ordered Sn$_{0.5}$Ge$_{0.125}$Si$_{0.375}$ (space group Cm, no. 8) by SG4 (remark: doubtful: the gap is so narrow that the bands may be inverted) → hole mass (harmonic mean over directions) 0.055 m_e
Cs2KRbAu2P2 (space group Pm) by AK13 (remark: doubtful) → hole mass (harmonic mean over directions) 2.117 m_e
AgCsC$_2$ (space group P4/mmm, no. 123) by r2SCAN+rVV10 (remark: doubtful) → hole mass (harmonic mean over directions) 0.836 m_e
InSiP (space group R3m, no. 160) by PBEsol → hole mass (harmonic mean over directions) 0.206 m_e, shear modulus (Hill average) 39.39 GPa, Young's modulus (Hill average) 99.99 GPa, elastic constant C11 126.3 GPa, elastic constant C12 46.83 GPa
ZrMg$_2$SO$_3$ (space group Cm, no. 8) by PBEsol (remark: doubtful) → hole mass (harmonic mean over directions) 0.728 m_e
ScTlGeF6 (space group P312) by MGGAC → hole mass (harmonic mean over directions) 2.189 m_e
ordered Na$_{0.5}$Li$_{0.5}$BeSb (space group P$\bar{3}$m1, no. 164) by PBEsol → hole mass (harmonic mean over directions) 0.298 m_e, shear modulus (Hill average) 24.55 GPa, Young's modulus (Hill average) 60.74 GPa, elastic constant C11 122.5 GPa, elastic constant C12 23.46 GPa
CdHgC4N4Se3S (space group P1) by PBEsol (remark: doubtful) → hole mass (harmonic mean over directions) 3.295 m_e
CaSr2As2 (space group P-3m1) by GLLB-SC → hole mass (harmonic mean over directions) 0.395 m_e
HfSi$_2$C$_3$ (space group Imm2, no. 44) by r2SCAN → hole mass (harmonic mean over directions) 0.904 m_e
CdNa$_2$Se$_2$ (space group P3m1, no. 156) by PBEsol → hole mass (harmonic mean over directions) 0.243 m_e, shear modulus (Hill average) 14.27 GPa, Young's modulus (Hill average) 36.84 GPa, elastic constant C11 58.10 GPa, elastic constant C12 29.47 GPa
Pb$_2$TeCl$_2$ (space group P$\bar{3}$m1, no. 164) by WC → hole mass (harmonic mean over directions) 0.586 m_e, shear modulus (Hill average) 12.76 GPa, Young's modulus (Hill average) 34.30 GPa, elastic constant C11 58.94 GPa, elastic constant C12 32.06 GPa
ordered Cs$_{0.5}$Na$_{0.5}$MgAs (space group P4mm, no. 99) by optB88-vdW → hole mass (harmonic mean over directions) 0.600 m_e
Hg$_3$S$_2$Se (space group C2/c, no. 15) by r2SCAN+rVV10 (remark: doubtful) → hole mass (harmonic mean over directions) 0.743 m_e
ordered Mg$_{0.2}$Cd$_{0.4}$Zn$_{0.4}$Te (space group I$\bar{4}$m2, no. 119) by mBJ → hole mass (harmonic mean over directions) 0.388 m_e
W$_2$PbBaO$_8$ (space group I$\bar{4}$m2, no. 119) by PBEsol (remark: doubtful) → hole mass (harmonic mean over directions) 1.627 m_e
MgAu2Se4 (space group I41/a) by r2SCAN → hole mass (harmonic mean over directions) 0.814 m_e
SnGa$_3$AlAs$_2$Se (space group Cm, no. 8) by optB86b-vdW (remark: doubtful) → hole mass (harmonic mean over directions) 0.205 m_e
ordered PbS$_{0.25}$Se$_{0.5}$Te$_{0.25}$ (space group R3m, no. 160) by vdW-DF-C09 (remark: doubtful) → hole mass (harmonic mean over directions) 0.122 m_e
ZnAgKSeS (space group P$\bar{1}$, no. 2) by r2SCAN+D3(BJ) → hole mass (harmonic mean over directions) 0.616 m_e
Zn$_4$PbS$_2$Se$_3$ (space group R3m, no. 160) by PBEsol → hole mass (harmonic mean over directions) 0.378 m_e
SnKAs (space group P3m1, no. 156) by LDA → hole mass (harmonic mean over directions) 0.304 m_e, shear modulus (Hill average) 17.46 GPa, Young's modulus (Hill average) 44.14 GPa, elastic constant C11 67.95 GPa, elastic constant C12 19.42 GPa
SrGeSeO6 (space group P312) by rMGGAC (remark: doubtful) → hole mass (harmonic mean over directions) 5.135 m_e
AuBO2 (space group Cc) by PBEsol (remark: doubtful: two programs disagree under PBEsol) → hole mass (harmonic mean over directions) 0.594 m_e